DFT results

tetragonal Cd<sub>4</sub>SSe<sub>2</sub>Te [P-4m2, no. 115], external pressure of 2 GPa
functional: Stillinger-Weber (force field)
remark: without LO-TO splitting
top zone-centre optical mode: 375 cm⁻¹

orthorhombic MgO<sub>4</sub>Sc<sub>2</sub> [Cmcm, no. 63]
functional: GGA-PBEsol
remark: without LO-TO splitting
top zone-centre optical mode: 665 cm⁻¹

orthorhombic Ga<sub>4</sub>MgPt<sub>2</sub>Sr [Amm2, no. 38]
functional: GGA-PBEsol
remark: without LO-TO splitting
top zone-centre optical mode: 215 cm⁻¹

cubic LiORb [F-43m, no. 216]
functional: SevenNet-0 (machine-learned potential)
remark: without LO-TO splitting
top zone-centre optical mode: 231 cm⁻¹

monoclinic S<sub>5</sub>Ta<sub>2</sub> [C2/c, no. 15]
functional: PET-OMat-S (machine-learned potential)
remark: without LO-TO splitting
top zone-centre optical mode: 449 cm⁻¹

monoclinic I<sub>2</sub>MoO<sub>2</sub> [Cc, no. 9], with the lattice vectors of MoO<sub>2</sub>Br<sub>2</sub>
functional: rVV10
remark: without LO-TO splitting
top zone-centre optical mode: 828 cm⁻¹

trigonal C<sub>4</sub>HfSi<sub>2</sub>W [P3m1, no. 156]
functional: r²SCAN
remark: without LO-TO splitting
top zone-centre optical mode: 766 cm⁻¹

Fe4Al3 [I4/mmm], +4.5% uniaxial strain along [001], other dimensions held
functional: GGA-PBEsol
remark: without LO-TO splitting
top zone-centre optical mode: 329 cm⁻¹

tetragonal Au<sub>2</sub>CdI<sub>4</sub> [P-42m, no. 111]
functional: HSE
remark: without LO-TO splitting
top zone-centre optical mode: 139 cm⁻¹

tetragonal Li<sub>3</sub>SbSe<sub>4</sub> [I-42m, no. 121], with the lattice vectors of Li<sub>3</sub>SbS<sub>4</sub>
functional: GGA-PBEsol
remark: without LO-TO splitting
top zone-centre optical mode: 471 cm⁻¹

hexagonal Hg<sub>2</sub>MgSe<sub>3</sub> [P6<sub>3</sub>mc, no. 186]
functional: GGA-PBEsol
remark: without LO-TO splitting
top zone-centre optical mode: 278 cm⁻¹

TaSi [Pnma], +0.5% uniaxial strain along [001]
functional: GGA-PBEsol
remark: without LO-TO splitting
top zone-centre optical mode: 443 cm⁻¹

orthorhombic CsCuSe [Cmcm, no. 63], +1.2% [100] uniaxial strain
functional: PBE0+SOC
remark: without LO-TO splitting
top zone-centre optical mode: 327 cm⁻¹

triclinic AlBr<sub>2</sub>I [P-1, no. 2], external pressure of 2 GPa
functional: r2SCAN+D3(BJ)
remark: without LO-TO splitting
top zone-centre optical mode: 466 cm⁻¹

trigonal Al<sub>2</sub>GaIn<sub>3</sub>Sb<sub>6</sub> [P31m, no. 157]
functional: GGA-PBEsol
remark: without LO-TO splitting
top zone-centre optical mode: 297 cm⁻¹

rhombohedral P<sub>2</sub>ScZr [R-3m, no. 166]
functional: GGA-PBEsol
remark: without LO-TO splitting
top zone-centre optical mode: 354 cm⁻¹